Simulation summary

| compound | symmetry | method | result |
|---|---|---|---|
| rubidium cerium manganese oxide (Rb2CeMnO4) | P2/m, no. 10 | HSE06 | sizes of the largest moments within atomic spheres (Mn) 4.33 μB |
| C12H10BiBr3N2 | P-1, no. 2 | r²SCAN+rVV10 | formation energy -0.11 eV/atom |